Computed values

Task: estimate the HSE06 result for Cs4In4O7 [C2].
Answer: theoretical smallest valence-to-conduction band separation at the same k-point 2.73 eV